1. amorphous Si64Ca28Al8 oxynitride with 64% N: r2SCAN with HSE06's shift (remark: a learned potential made the glass) calculated Tauc gap 4.67 eV, optical constant n at 633 nm 1.902